Simulation summary

Q: What does DFT (r2SCAN) give for a Bi_{Sc} (q = 0) center (next to 2 Bi, 1 Se and 3 Te) in BiSc4SeTe2 [P2/m, No. 10] (supercell of 32 atoms)?
A: The average outward breathing displacement of the defect's nearest neighbours is 0.194 Å and the largest host-atom relaxation distance is 0.901 Å.

Q: What does r2SCAN+D3(BJ) give for a S_{Se} center in skippenite (Bi2Se2Te) [R-3m, No. 166] (sublattice concentration 1/14)?
A: The cell length a is 4.229 Å, the lattice parameter c is 29.93 Å, the mean distance between the dopant and its 3 nearest neighbours is 2.750 Å and the relative change in mean atomic volume is -0.414 %.

Q: What does DFT (PBEsol) give for the (100) face of intermetallic CaNi2Ga2 [I4/mmm, No. 139] (d_slab = 8.1 Å)?
A: The work function Φ is 3.97 eV.

Q: What does sX-LDA give for the (11-20) face of rubidium lithium aluminum fluoride (Rb2LiAlF6) [P-3m1, No. 164] (d_slab = 11.7 Å)?
A: The ionisation energy is 9.53 eV.

Task: estimate the BEEF-vdW result for vanadium manganese oxide (V3MnO8) [C2, No. 5] (remark: not the ground state).
Answer: DOS near EF (about ±0.4 eV) 0.363 states/eV per atom, spin polarization ratio near the Fermi energy 22.87 % and highest spin magnetic moment among all atomic sites 4.068 μB

Q: What does hybrid DFT (HSE06) give for hafnium tin germanide (Hf4SnGe) [P4/mcc, No. 124]?
A: The calculated band gap is 0.00 eV.

Task: estimate the rev-vdW-DF2 result for AlGaIn2SSe3 [Pm, No. 6].
Answer: volume per atom 26.4 Å³ per atom

Task: estimate the r2SCAN+SOC result for a Sc_{Ti} center (site 2 of 3) in intermetallic TiCu2Al [P4mm, No. 99] (sublattice concentration 1/12) (remark: doubtful: it includes the strain energy of another functional's geometry).
Answer: substitutional energy 0.33 eV

Task: estimate the DFT (r2SCAN) result for As substituting for P in RbKAuP [Ama2] (1 in 8).
Answer: cell length a 6.329 Å, b-axis length 7.522 Å, lattice parameter c 10.06 Å, mean distance between the dopant and its 2 nearest neighbours 2.509 Å and relative change in mean atomic volume 0.689 %

Q: What does DFT-LDA give for the (100) face of zirconium titanium nitride (Zr2TiN2) [C2/m, No. 12] (d_slab = 9.2 Å)?
A: The DOS near EF (about ±0.2 eV) is 0.857 states/eV per atom.

Task: estimate the DFT (r2SCAN) result for a V_{Ta} (q = 0) center (next to 2 As and 4 P) in AsMoP3Ta3 [Amm2, No. 38] (supercell of 24 atoms).
Answer: average outward breathing displacement of the defect's nearest neighbours -0.029 Å and largest host-atom relaxation distance 0.087 Å

Task: estimate the DFT (r2SCAN) result for a sheet of MnSeF [P3m1] (4 layers).
Answer: DOS near EF (about ±0.2 eV) 0.319 states/eV per atom, spin polarization ratio near the Fermi energy 99.99 % and highest spin magnetic moment among all atomic sites 4.011 μB

Task: estimate the hybrid DFT (HSE06) result for Cu4Zn2SnGeSe8 [C2] (remark: doubtful: it includes the strain energy of another functional's geometry).
Answer: E_mix (ref. Cu2ZnSnSe4 and Cu2ZnGeSe4, both I-4) 3.831 meV per atom

Q: What does DFT (PBEsol) give for the (100) face of gallium aluminum arsenide (Ga2AlAs3) [C2, No. 5] (d_slab = 6.0 Å)?
A: The CBM depth below vacuum is 4.91 eV.

Q: What does hybrid DFT (HSE06) give for CCl7NSc5 [P1, No. 1] (closely spaced impurity pair)?
A: The DOS near EF (about ±0.4 eV) is 0.122 states/eV per atom.

Q: What does hybrid DFT (HSE06) give for S substituting for O (site 1 of 4) in CaZn7O8 [P3m1] (6.25% S)?
A: The cell length a is 6.760 Å, the lattice parameter c is 5.279 Å, the mean distance between the dopant and its 4 nearest neighbours is 2.342 Å and the relative change in mean atomic volume is 3.440 %.

Task: estimate the hybrid DFT (HSE06) result for the (010) face of zirconium nickel sulfide (Zr2NiS4) [Cm, No. 8] (d_slab = 5.5 Å).
Answer: calculated band gap 0.87 eV

Q: What does DFT (r2SCAN) give for the (001) face of intermetallic Pd8AuIn2 [C2/m, No. 12] (d_slab = 6.0 Å)?
A: The specific surface energy is 1.49 J m⁻².

Q: What does hybrid DFT (HSE06) give for the (100) face of intermetallic Au8Ag3 [C2/m, No. 12] (d_slab = 13.2 Å)?
A: The work function Φ is 4.73 eV.

Task: estimate the PBEsol+D3 result for a Sn_{P} center (next to 1 B) in B3Ga2P5 [Imm2, No. 44] (sublattice concentration 1/15).
Answer: calculated ε(lowest unoccupied) − ε(highest occupied) 0.000 eV

Q: What does DFT (PBEsol) give for a V_{In} (q = 0) center (4-fold site) in intermetallic BaPtPdIn2 [P4/nmm, No. 129] (supercell of 30 atoms)?
A: The DOS near EF (about ±0.4 eV) is 0.530 states/eV per atom.

Q: What does DFT (PBEsol) give for a Fe_{Cu} center (site 1 of 3) in lanthanum nickel copper silicide (La2NiCu3Si4) [P-4m2, No. 115] (sublattice concentration 1/9)?
A: The DOS near EF (about ±0.4 eV) is 0.437 states/eV per atom, the spin polarization ratio near the Fermi energy is -0.59 %, the M_tot per cell is 0.753 μB and the highest spin magnetic moment among all atomic sites is 0.736 μB.

Task: estimate the HSE12 result for the (010) face of AlAsGa2Se3 [Cm, No. 8] (d_slab = 9.7 Å) (remark: doubtful: the cell's symmetry or starting geometry may have kept it from a lower structure).
Answer: calculated smallest direct gap 2.241 eV

Task: estimate the r2SCAN+rVV10 result for a H_{i} (q = 0) center in Mo2S3Te [Pmm2, No. 25] (supercell of 24 atoms).
Answer: largest host-atom relaxation distance 0.039 Å